At the r2SCAN+U level, WSnFeO$_{6}$ in C2/c shows an elastic constant C$_{11}$ of 348 GPa, an elastic constant C$_{12}$ of 139 GPa, an elastic constant C$_{13}$ of 153 GPa, an elastic constant C$_{22}$ of 269 GPa, an elastic constant C$_{23}$ of 142 GPa and an elastic constant C$_{33}$ of 274 GPa.
At the r²SCAN level, AuPd$_{8}$Ge$_{2}$ in Immm shows a DOS at the Fermi level (SOC included) of 0.41 per eV per atom.
At the r²SCAN level, CuPdY in Cmcm shows a Pd–Cu nearest-neighbor distance of 2.66 angstrom and an Y–Pd nearest-neighbor distance of 2.85 angstrom.
According to r²SCAN, Ga$_{3}$Co$_{2}$Mg in Cmcm has an average QTAIM atomic volume of Mg of 7.0 Å³, an average QTAIM atomic volume of Co of 16.7 Å³ and an average QTAIM atomic volume of Ga of 17.1 Å³.